Computed values

1. Y2ScCu3(1 0 1) (space group P4/mmm), 15.9 Å thick: DFT (PBEsol) work function 3.47 eV